formula; symmetry; theory; calculated band-gap energy [eV]
LiPd; P-6m2, #187; r2SCAN meta-GGA; 0.00
HfZr5N3; Cmmm, #65; HSE06 hybrid DFT; 0.00
Ca3HgCl8; R-3m, #166; HSE06 hybrid DFT; 3.65
RhIrIn2; Fm-3m, #225; HSE06 hybrid DFT; 0.00
Li3Ca2RuO6; C2/m, #12; HSE06 hybrid DFT; 3.04
MnAsO4·H2O; C2/c, #15; HSE06 hybrid DFT; 3.81
C12H10Cl2HgN2; P-1, #2; HSE06 hybrid DFT; 2.91
K10Se4S; I4/m, #87; HSE06 hybrid DFT; 3.10
La3Mg7Pd4; C2/m, #12; r2SCAN meta-GGA; 0.00
LiCaBiCl6; P-31c, #163; HSE06 hybrid DFT; 5.06
Ca8Ir2Zn; Cm; r2SCAN meta-GGA; 0.00
Y8CTe4S3; R-3m, #166; HSE06 hybrid DFT; 0.00